Calculated properties

HSE predicts that ZnSc2O [R-3m] has a calculated band gap of 0.00 eV.